DFT results

the transition state for diffusion of P into the Si/Ti-terminated C54-TiSi2(131) surface, axes a < b < c, 1.4 P atoms/nm², between its most stable site up to 2.15 Å deep and that 2.15 to 4.3 Å deep by rev-vdW-DF2 (remark: the saddle leads to a state with a displaced host atom) → height h of P above the top atoms of the bare surface -3.64 angstrom, d_min(P–Si) 2.22 angstrom, d_min(P–Ti) 2.32 angstrom, partial charge on P from Bader analysis -1.55 e
subsurface P interstitial at the Si-terminated (112) surface of tetragonal WSi₂, 1.2 P atoms/nm², lowest-energy site within 2.15 Å below the surface by rev-vdW-DF2 (remark: a host atom moved far off its site; metastable, as a structure with a displaced host atom lies over 1 eV lower) → height h of P above the top atoms of the bare surface -1.90 angstrom, d_min(P–Si) 2.20 angstrom, d_min(P–W) 2.27 angstrom, partial charge on P from Bader analysis -1.37 e